r2SCAN gives MgIr₃B₄ (Cmcm) a reflectance (450 nm) of 46 %, a reflectance (550 nm) of 44 %, a reflectance (633 nm) of 43 % and a reflectance (650 nm) of 43 %.